Computed values

According to DFT (PBE), Al substituting for Si (site 1 of 2) in HfZrSi2O8 (I-4m2) (1 in 6) (remark: doubtful: the moment doesn't fit the electron count, so bands are partly filled on this k-mesh) has a calculated widest gap near the Fermi level of 4.526 eV and a calculated gap between filled and empty levels of 0.000 eV.

At the HSE06 hybrid DFT level, V_{Sb}⁰ (next to 3 Se and 3 Te) in BiSbSeTe2 (Cm, monoclinic) (30-atom cell) shows a calculated widest gap near the Fermi level of 0.512 eV, a calculated gap between filled and empty levels of 0.000 eV, a net spin moment of the cell of 0.990 μB and a largest spin moment on one atom of 0.082 μB.

According to r2SCAN meta-GGA, SnSi11 (P-4m2) has a calculated widest gap near the Fermi level of 0.465 eV and a calculated gap between filled and empty levels of 0.465 eV.

According to rVV10, Ga5In2P7 (Imm2, orthorhombic) has a calculated widest gap near the Fermi level of 1.074 eV and a calculated gap between filled and empty levels of 1.074 eV.

At the DFT (PBE) level, Hg_{Ga} (site 1 of 2) in AlGa2In3P6 (P3m1, trigonal) (1 in 6) shows a calculated widest gap near the Fermi level of 0.698 eV and a calculated gap between filled and empty levels of 0.000 eV.

At the r2SCAN meta-GGA level, a neutral Ga-on-Sb antisite in zinc-blende GaSb (F-43m) (32-atom cell) shows a calculated widest gap near the Fermi level of 0.322 eV and a calculated gap between filled and empty levels of 0.000 eV. In experiments on undoped GaSb (sphalerite, F-43m), the band gap is 0.72 eV (at Γ).

According to DFT (PBE), V_{In}⁰ in InAl2N3 (Cmc21, orthorhombic) (48-atom cell) has a calculated widest gap near the Fermi level of 1.341 eV and a calculated gap between filled and empty levels of 0.120 eV.

According to LAK, In2GaPAs2 (P-4m2) has a calculated widest gap near the Fermi level of 1.022 eV and a calculated gap between filled and empty levels of 1.022 eV.

At the DFT (PBE) level, ordered In0.5Ga1.5O3 (R3, rhombohedral) shows a calculated widest gap near the Fermi level of 2.083 eV and a calculated gap between filled and empty levels of 2.083 eV. Experimentally, In0.5Ga1.5O3 (alloy) has a band gap of 4.55 eV (film).

At the HSE06 hybrid DFT level, Ga substituting for Cd in Cd2ZnCl6 (P-3m1) (25% Ga) shows a calculated widest gap near the Fermi level of 2.377 eV, a calculated gap between filled and empty levels of 0.809 eV, a net spin moment of the cell of 0.983 μB and a largest spin moment on one atom of 0.459 μB.

At the PBE0 level, N substituting for O (site 9 of 10) in Ta2NbVO10 (Pm) (10% N) (remark: doubtful: the run may have ended in a false, metastable or unconverged electronic or spin state) shows a calculated widest gap near the Fermi level of 0.368 eV, a calculated gap between filled and empty levels of 0.000 eV, a net spin moment of the cell of 0.500 μB and a largest spin moment on one atom of 0.325 μB.

According to HSE06 hybrid DFT, a neutral In vacancy (site 1 of 3) in In5AlN6 (R3) (24-atom cell) has a calculated widest gap near the Fermi level of 0.521 eV, a calculated gap between filled and empty levels of 0.521 eV, a net spin moment of the cell of 3 μB and a largest spin moment on one atom of 0.536 μB.